## ZnSn2HgSe4 in P2/m
PBEsol results
heat of formation: -0.33 eV per atom

## RbBrF2 in R-3m
r2SCAN results
heat of formation: -1.93 eV per atom

## Ga7AlTe2Se6 in P3m1
r2SCAN+D3(BJ) results
heat of formation: -0.61 eV per atom

## Ti4Al2Sn5Ge in Cm
PBEsol results
heat of formation: -0.33 eV per atom

## Au6NiBi in P4/mmm
PET-OMat-S (machine-learned potential) results
heat of formation: 0.07 eV per atom

## Ta2WMoN4 in P3m1
AM05 results
remark: doubtful: it includes the strain energy of another functional's geometry
heat of formation: -0.79 eV per atom

## Y4PdNi2Zn in R-3m
PBEsol results
heat of formation: -0.47 eV per atom

## Nb2GeSe2 in R-3m
PET-MAD-S 1.6 (machine-learned potential) results
remark: doubtful: it includes the strain energy of another functional's geometry
heat of formation: -0.64 eV per atom

## Zr8Cr in I4/mmm
PBEsol results
heat of formation: 0.12 eV per atom

## Zr5SSe4Te5 in P3m1
N12 results
remark: doubtful: it includes the strain energy of another functional's geometry
heat of formation: -1.06 eV per atom

## Sr4Al5La in P4/mmm
r2SCAN+rVV10 results
heat of formation: -0.17 eV per atom

## Al2NiCu2 in I4/mmm
MS-PBEl results
remark: doubtful: it includes the strain energy of another functional's geometry
heat of formation: -0.43 eV per atom

## Mn4Co3Pt in P4/mmm
PET-OMat-S (machine-learned potential) results
heat of formation: -0.13 eV per atom

## Ni2CoIn2 in P3m1
PET-OMat-S (machine-learned potential) results
heat of formation: 0.09 eV per atom

## Zr3HfCN3 in P4/mmm
PBEsol results
heat of formation: -1.72 eV per atom

## CoSn8 in P-62m
r2SCAN results
heat of formation: 0.17 eV per atom

## Ca3Ga3Si2TaO14 in P321
rSCAN results
remark: doubtful: it includes the strain energy of another functional's geometry
heat of formation: -2.95 eV per atom

## EuHg in R-3m
PET-OMat-S (machine-learned potential) results
remark: doubtful: it relaxed to a cell whose proportions differ from the given one's by over 8%
heat of formation: -0.42 eV per atom

## Ti2FeNi9 in P4/mmm
optPBE-vdW results
remark: doubtful: it includes the strain energy of another functional's geometry
heat of formation: -0.32 eV per atom

## Cd3HgSSe3 in P3m1
PBEsol results
heat of formation: -0.46 eV per atom

## NiCu6Al in P4/mmm
r2SCAN+rVV10 results
heat of formation: -0.09 eV per atom

## PbCl2-type tin dichloride, P21/c before relaxation
LAK results
remark: doubtful: it includes the strain energy of another functional's geometry
heat of formation: -1.25 eV per atom
measured: formation enthalpy -325 kJ/mol, or -1.12 eV/atom (298 K)

## MnW5 in Cmmm, FM state
optB86b-vdW results
remark: doubtful: it includes the strain energy of another functional's geometry
heat of formation: 0.09 eV per atom

## CdMg3Zn4Se8 in P3m1
HSE06 results
heat of formation: -1.05 eV per atom

## Ir2Ag3Cu2 in C2/m
MACE-MPA-0 (machine-learned potential) results
heat of formation: 0.32 eV per atom

## Ti4Al3 in P6/mmm
vdW-DF-C09 results
remark: doubtful: it includes the strain energy of another functional's geometry
heat of formation: -0.35 eV per atom

## TiAl4 in I4/m
PET-MAD-S 1.6 (machine-learned potential) results
heat of formation: -0.24 eV per atom

## MnIrZn4 in C2/m
HSE06 results
remark: doubtful: it includes the strain energy of another functional's geometry
heat of formation: -0.25 eV per atom

## SrRhIrGe2 in I-4m2
HSE06 results
remark: doubtful: it includes the strain energy of another functional's geometry
heat of formation: -0.86 eV per atom

## CsSiN in P4/nmm
r2SCAN+SOC results
heat of formation: 0.02 eV per atom

## aluminium antimonide in P63/mmc
PBEsol+D3(BJ) results
remark: doubtful: it includes the strain energy of another functional's geometry
heat of formation: 0.02 eV per atom
measured: AlSb (F-43m): formation enthalpy -50.2 kJ/mol

## Sc3MnPd4 in P4/mmm
MS-PBEl results
remark: doubtful: it includes the strain energy of another functional's geometry
heat of formation: -0.62 eV per atom